Relaxed structures from a DFT study of an O vacancy near the interface of GeO2 on Ge(001) (model 2)

They can include metastable forms and reference structures, such as a clean host or a free molecule. Learned potentials proposed many of the starting structures, and made any amorphous part.

A reaction's end (Ge124H6O63), relaxed in HSE06:
193
Lattice="11.3532 0 0 0 11.3532 0 -0.3471 0.6245 28.2975" pbc="T T T"
O 11.105 2.531 0.094
Ge 4.585 4.333 0.098
Ge 7.642 1.692 0.186
O 6.209 8.189 0.151
O 0.661 8.377 0.197
O 3.976 9.808 0.356
O 9.843 10.17 0.891
O 9.532 4.524 1.041
Ge 2.905 5.705 1.413
Ge 5.199 8.978 1.353
Ge 11.058 9.026 1.542
Ge 5.856 2.84 1.554
Ge 8.697 11.351 1.624
Ge 8.394 5.738 1.657
Ge 2.237 0.77 1.773
Ge 0.37 2.454 1.761
Ge 1.363 4.429 2.843
Ge 4.107 7.294 2.845
Ge 6.891 10.171 2.814
Ge 9.798 7.335 2.861
Ge 4.184 1.663 2.965
Ge 1.271 10.237 3.01
Ge 9.905 1.514 3.121
Ge 6.956 4.404 3.08
Ge 11.248 5.872 4.239
Ge 5.561 0.194 4.35
Ge 2.699 8.704 4.301
Ge 8.3 8.706 4.264
Ge 8.441 3.006 4.416
Ge 2.788 3.123 4.373
Ge 5.527 5.925 4.361
Ge 11.242 0.139 4.574
Ge 1.273 7.285 5.728
Ge 4.141 10.106 5.747
Ge 6.97 1.607 5.794
Ge 1.37 1.651 5.796
Ge 4.131 4.522 5.822
Ge 9.874 4.464 5.753
Ge 6.982 7.303 5.772
Ge 9.71 10.069 5.8
Ge 2.747 0.194 7.181
Ge 8.365 0.184 7.221
Ge -0.076 3.052 7.197
Ge 5.555 3.059 7.185
Ge 2.684 5.905 7.21
Ge 8.419 5.87 7.155
Ge 5.556 8.712 7.19
Ge 11.174 8.664 7.166
Ge 1.249 10.14 8.537
Ge 4.14 1.628 8.605
Ge 9.822 1.624 8.596
Ge 6.983 4.476 8.584
Ge 9.815 7.245 8.631
Ge 4.131 7.303 8.612
Ge 6.952 10.136 8.639
Ge 1.302 4.459 8.651
Ge 2.658 8.73 9.944
Ge 5.542 0.233 10.031
Ge 8.399 3.065 9.989
Ge 5.55 5.862 10.027
Ge 8.384 8.683 10.008
Ge -0.112 11.561 10.022
Ge 2.724 3.027 10.055
Ge 11.223 5.84 10.076
Ge 4.04 10.163 11.345
Ge 6.96 1.698 11.415
Ge 1.324 7.294 11.416
Ge 6.96 7.29 11.447
Ge 9.816 10.1 11.403
Ge 1.296 1.622 11.494
Ge 4.146 4.443 11.486
Ge 9.788 4.418 11.491
Ge 5.414 8.719 12.71
Ge 8.345 11.547 12.715
Ge -0.091 8.69 12.824
Ge -0.144 3.015 12.94
Ge 5.577 3.068 12.95
Ge 2.73 5.897 12.869
Ge 8.385 5.874 12.892
Ge 2.742 11.546 12.886
Ge 6.781 10.212 14.016
Ge 9.75 1.455 14.231
Ge 4.183 1.574 14.342
Ge 1.269 4.552 14.306
Ge 4.153 7.333 14.292
Ge 9.862 7.291 14.273
Ge 1.343 10.055 14.26
Ge 6.994 4.51 14.412
Ge 8.152 8.711 15.254
Ge 8.401 2.936 15.622
Ge 2.686 3.042 15.574
Ge 11.142 11.31 15.623
Ge 5.899 6.353 15.751
Ge 2.742 8.673 15.761
Ge 5.604 11.464 15.791
Ge -0.14 5.935 15.866
O 7.121 7.571 16.146
H 8.57 9.748 16.295
H 3.494 3.85 16.6
Ge 1.09 1.669 16.768
Ge 10.099 4.017 16.97
Ge 7.081 1.595 17.136
Ge 4.044 10.127 17.243
Ge 1.238 7.448 17.332
O 5.288 6.232 17.417
O 0.022 2.904 17.49
Ge 10.48 9.859 17.563
H 9.46 8.748 17.792
O 5.963 2.702 18.01
O 0.596 8.958 18.018
Ge 2.583 0.548 18.347
O 9.253 4.266 18.505
O 4.618 8.939 18.466
O 10.085 11.282 18.541
O 1.778 6.481 18.722
Ge 5.347 7.375 18.752
Ge 8.431 0.479 18.868
O 7.474 10.337 18.85
O 3.37 2.012 19.017
Ge 5.012 2.378 19.435
O 6.865 7.752 19.551
O 1.69 11.046 19.584
O 4.487 6.419 19.949
O 5.623 0.89 20.126
Ge 9.951 4.204 20.094
H 8.493 1.171 20.227
Ge 7.361 9.28 20.224
O 10.878 5.681 20.286
Ge 1.27 5.858 20.278
O 10.969 2.82 20.423
O 5.182 3.634 20.608
O 1.968 4.269 20.612
O 8.925 9.109 20.951
O 8.595 3.918 21.135
Ge 5.109 5.288 21.118
Ge 1.165 11.271 21.215
Ge 1.02 3.036 21.437
O 10.815 11.056 21.433
O 6.412 10.014 21.507
O 1.694 6.892 21.616
O 1.766 1.494 21.683
O 6.647 5.804 21.735
Ge 5.754 11.605 21.736
O 1.88 9.955 22.077
Ge 9.777 9.929 22.246
Ge 7.941 4.874 22.421
O 4.076 8.305 22.37
O 4.003 5.406 22.457
O 4.28 11.297 22.596
O 6.545 1.481 22.66
Ge 3.088 6.866 22.662
O 9.253 5.882 22.94
Ge 3.404 9.836 22.867
O 0.511 3.602 23.003
O 10.399 8.571 23.131
O 8.798 10.925 23.296
O 7.387 3.921 23.758
Ge 9.367 7.357 23.842
O 7.719 7.939 24.01
Ge 6.721 2.369 24.144
O 0.661 11.047 24.273
O 2.702 6.953 24.365
H 1.403 10.444 24.447
O 3.054 9.744 24.594
Ge 0.916 3.286 24.664
O 2.566 2.728 24.766
Ge 8.475 11.227 24.983
O 7.863 1.502 25.13
O 5.327 2.725 25.109
O 10.235 7.085 25.308
O 0.692 4.82 25.419
O 5.14 8.122 25.401
Ge 3.393 8.201 25.383
Ge 6.843 8.494 25.419
O -0.106 2.119 25.457
O 7.163 10.21 25.548
Ge 0.123 11.764 25.756
Ge 3.822 2.74 25.963
O 9.856 11.137 26.049
Ge 10.772 5.703 26.193
O 9.376 4.713 26.552
O 7.547 7.592 26.732
O 2.523 8.147 26.875
O 3.815 1.317 26.985
O 3.564 4.145 26.972
O 1.254 11.366 27.028
H 6.638 1.842 27.199
O 0.162 6.374 27.609
O 5.359 6.117 27.682
Ge 2.669 11.798 28.002
Ge 9.169 3.889 28.086
Ge 1.316 7.614 28.063
Ge 6.616 7.248 28.171

A reaction's end (Ge124H4O63), relaxed in HSE06:
191
Lattice="11.3532 0 0 0 11.3532 0 -0.3471 0.6245 28.2975" pbc="T T T"
O 11.141 2.541 0.106
Ge 4.596 4.334 0.116
O 6.225 8.185 0.148
Ge 7.675 1.7 0.204
O 0.688 8.39 0.21
O 4.002 9.818 0.367
O 9.877 10.179 0.908
O 9.569 4.538 1.042
Ge 2.921 5.719 1.411
Ge 5.228 8.98 1.357
Ge 5.886 2.847 1.566
Ge 11.091 9.033 1.559
Ge 8.73 11.358 1.642
Ge 8.424 5.747 1.656
Ge 2.27 0.775 1.782
Ge 0.404 2.458 1.773
Ge 6.929 10.167 2.828
Ge 1.398 4.433 2.855
Ge 4.136 7.297 2.851
Ge 9.832 7.336 2.871
Ge 4.22 1.663 2.976
Ge 1.31 10.242 3.022
Ge 9.943 1.519 3.135
Ge 6.994 4.41 3.086
Ge 11.284 5.875 4.252
Ge 2.738 8.709 4.314
Ge 8.346 8.706 4.285
Ge 5.6 0.194 4.362
Ge 8.479 3.012 4.427
Ge 2.83 3.127 4.385
Ge 5.565 5.93 4.367
Ge 11.287 0.146 4.585
Ge 1.315 7.286 5.74
Ge 7.014 1.607 5.805
Ge 1.416 1.651 5.812
Ge 4.18 4.522 5.834
Ge 9.917 4.463 5.768
Ge 7.025 7.298 5.788
Ge 4.186 10.105 5.763
Ge 9.77 10.068 5.816
Ge 2.796 0.195 7.199
Ge 8.415 0.18 7.226
Ge -0.031 3.05 7.212
Ge 5.607 3.061 7.202
Ge 2.734 5.909 7.219
Ge 8.467 5.866 7.175
Ge 5.603 8.71 7.206
Ge 11.237 8.669 7.194
Ge 4.191 1.628 8.621
Ge 9.871 1.61 8.605
Ge 7.039 4.466 8.614
Ge 4.185 7.296 8.631
Ge 9.86 7.255 8.644
Ge 1.334 10.126 8.58
Ge 7.008 10.134 8.649
Ge 1.353 4.463 8.655
Ge 5.606 0.234 10.039
Ge 8.453 3.039 10.015
Ge 5.605 5.863 10.05
Ge 2.765 8.73 10.009
Ge 8.42 8.675 10.034
Ge -0.066 11.539 10.028
Ge 2.776 3.035 10.062
Ge -0.068 5.858 10.073
Ge 1.391 7.29 11.44
Ge 4.193 10.147 11.418
Ge 9.863 10.081 11.421
Ge 1.348 1.607 11.471
Ge 7.008 1.672 11.454
Ge 4.206 4.441 11.504
Ge 9.848 4.434 11.467
Ge 6.997 7.29 11.495
Ge -0.054 8.662 12.84
Ge 8.397 11.515 12.754
Ge -0.076 3.036 12.883
Ge 8.423 5.846 12.884
Ge 2.818 5.911 12.895
Ge 5.566 8.745 12.884
Ge 2.813 11.542 12.852
Ge 5.624 3.061 12.979
Ge 9.797 1.524 14.159
Ge 1.406 10.068 14.207
Ge 4.22 1.543 14.343
Ge 1.366 4.498 14.261
Ge 9.898 7.229 14.268
Ge 7.02 10.172 14.267
Ge 7.035 4.519 14.441
Ge 4.182 7.36 14.391
Ge -0.11 11.43 15.476
Ge 8.402 2.889 15.628
Ge 2.752 3.025 15.588
Ge 8.419 8.662 15.589
Ge -0.102 5.797 15.764
Ge 5.97 6.378 15.819
Ge 2.655 8.678 15.823
Ge 5.598 11.44 15.83
O 7.221 7.549 16.302
H 3.571 3.863 16.58
Ge 1.136 1.682 16.787
Ge 10.116 3.953 16.948
Ge 10.11 9.861 16.989
Ge 6.998 1.616 17.157
Ge 0.991 7.419 17.261
Ge 4.028 10.09 17.272
O 0.023 2.854 17.545
O 5.297 6.197 17.453
O -0.191 8.648 17.752
O 5.896 2.748 18.023
O 9.802 11.066 18.236
Ge 2.574 0.5 18.359
O 9.216 4.287 18.428
O 4.564 8.889 18.498
O 1.583 6.648 18.753
Ge 5.274 7.321 18.8
O 7.276 10.235 18.848
Ge 8.265 11.709 18.814
O 3.352 1.934 19.093
Ge 4.986 2.378 19.464
O 1.607 10.948 19.515
O 6.758 7.669 19.67
O 4.362 6.355 19.948
O 5.71 0.931 20.139
Ge 9.788 4.264 20.065
H 8.543 0.973 20.178
O 10.703 5.739 20.287
Ge 1.09 5.915 20.266
Ge 7.246 9.229 20.265
O 10.746 2.866 20.496
O 1.772 4.3 20.519
O 5.088 3.613 20.667
O 8.34 4.054 20.992
O 8.823 9.094 20.959
Ge 1.061 11.249 21.136
Ge 4.957 5.265 21.171
O 10.709 11.042 21.347
Ge 0.879 3.054 21.393
O 1.628 1.501 21.537
O 1.516 6.899 21.641
O 6.327 9.993 21.556
Ge 5.692 11.598 21.738
O 6.428 5.809 21.917
O 1.748 9.964 22.068
Ge 9.707 9.923 22.221
O 3.94 8.287 22.3
Ge 7.817 4.898 22.412
O 3.778 5.373 22.446
O 4.125 11.311 22.421
Ge 2.931 6.873 22.654
O 6.448 1.412 22.753
Ge 3.304 9.838 22.793
O 9.164 5.885 22.884
O 0.499 3.588 23.004
O 10.354 8.569 23.093
O 8.782 10.936 23.304
O 7.439 3.857 23.742
Ge 9.329 7.347 23.802
O 7.69 7.947 23.991
Ge 6.704 2.356 24.184
O 0.641 11.076 24.277
O 2.617 7.004 24.368
H 1.395 10.485 24.434
O 3.052 9.779 24.541
Ge 0.919 3.281 24.661
O 2.571 2.729 24.772
Ge 8.467 11.22 24.996
O 7.844 1.489 25.168
O 5.335 2.797 25.153
O 10.217 7.06 25.252
O 0.705 4.825 25.402
O 5.114 8.127 25.367
Ge 3.371 8.241 25.354
Ge 6.821 8.49 25.407
O -0.104 2.132 25.481
O 7.156 10.2 25.56
Ge 0.117 11.774 25.773
Ge 3.816 2.752 25.982
O 9.852 11.139 26.062
Ge 10.782 5.71 26.168
O 9.399 4.713 26.557
O 7.531 7.574 26.707
O 2.53 8.208 26.864
O 3.824 1.309 26.977
O 3.539 4.138 27.011
O 1.261 11.374 27.036
H 6.669 1.843 27.221
O 0.172 6.414 27.567
O 5.37 6.109 27.687
Ge 1.336 7.633 28.047
Ge 2.684 11.798 28.007
Ge 9.204 3.895 28.095
Ge 6.63 7.243 28.167
